{"formula": "reaction NiCp(NO)* → Ni(NO)* + (Cp)* on Si-terminated NiSi2(111) precovered with 5.2 CH3 per nm²", "case": "1.15 nm² cell", "xc": "rev-vdW-DF2", "TS Ni···C distance (bond cleavage) [Å]": 2.38, "ν_imag of the transition state (magnitude, slab frozen) [cm⁻¹]": 94, "net charge on the adsorbate at the saddle point (Bader partitioning) [e]": -1.36, "zero-point energy correction to the forward activation energy [eV]": -0.03}
{"formula": "reaction NiCp(NO)* → Ni(NO)* + (Cp)* on Al/Ni-terminated NiAl(110) precovered with 10.7 H per nm²", "case": "0.94 nm² cell", "xc": "rev-vdW-DF2", "remark": "the barrier may be too high, as the path starts above the reactants' lowest state; the saddle has no imaginary mode on a rigid slab; the layer rearranges into a higher form than its reference, and a lower one may exist", "TS Ni···C distance (bond cleavage) [Å]": 2.77, "net charge on the adsorbate at the saddle point (Bader partitioning) [e]": -1.73, "zero-point energy correction to the forward activation energy [eV]": -0.07}
{"formula": "the reaction Ni(cyclo[CCHCHCHCH])(CH2CHCH2)* → Ni(CH2CHCH2)* + cyclo[CCHCHCHCH]* on Ni/Si-terminated NiSi(010) (axes b < a < c)", "xc": "rev-vdW-DF2", "TS Ni···C distance (bond cleavage) [Å]": 2.73, "ν_imag of the transition state (magnitude, slab frozen) [cm⁻¹]": 86, "net charge on the adsorbate at the saddle point (Bader partitioning) [e]": -1.86, "zero-point energy correction to the forward activation energy [eV]": -0.01}